DFT results

Compound	Symmetry	Functional	Calculated least direct gap [eV]
Li2TiGeO5	Aem2	DFT-HSE06	5.82